When wurtzite AlN with Y on 8.33% of the cation sites ((0001) film at +3% biaxial strain, one quasi-random Al44Y4N48 cell) is calculated with LDA (remark: not checked against measurements), the longitudinal sound velocity v33^D is 9.37 km s⁻¹.

When wurtzite Al0.83Sc0.17N with compensating vacancies on 2.08% of the cation sites and compensating vacancies on 2.08% of the N sites (stress-free, one quasi-random Al39Sc8N47 cell) is calculated with LDA, the longitudinal sound velocity v33^D is 9.13 km s⁻¹.

When wurtzite BeO doped with 16.7% Mg on the cation sites (stress-free, one quasi-random Be40Mg8O48 cell) is calculated with GGA-PBEsol (remark: not checked against measurements), the longitudinal sound velocity v33^D is 10.85 km s⁻¹.

When ZnO (wurtzite), Li content 25% and In content 25% of cation sites (stress-free, one quasi-random Zn24Li12In12O48 cell) is calculated with HSE (remark: not checked against measurements), the longitudinal sound velocity v33^D is 5.03 km s⁻¹.

We ran GGA-PBEsol on wurtzite GaN with In on 8.33% of the cation sites ((0001) film at +1% biaxial strain, one quasi-random Ga44In4N48 cell) (remark: not checked against measurements) and found that its longitudinal sound velocity v33^D is 7.56 km s⁻¹.

When wurtzite Al0.75Sc0.25N with Be on 18.8% of the cation sites and compensating vacancies on 6.25% of the N sites (stress-free, one quasi-random Al27Sc12Be9N45 cell) is calculated with r²SCAN+rVV10, the longitudinal sound velocity v33^D is 8.58 km s⁻¹.

When wurtzite AlN doped with 4.17% Fe on the cation sites (stress-free, one quasi-random Al46Fe2N48 cell) is calculated with HSE, the longitudinal sound velocity v33^D is 10.93 km s⁻¹.

We ran HSE on wurtzite-type GaN doped with zinc on 8.33% of the cation sites and oxygen on 8.33% of the anion sites (stress-free, one quasi-random Ga44Zn4N44O4 cell) (remark: not checked against measurements) and found that its longitudinal sound velocity v33^D is 7.98 km s⁻¹.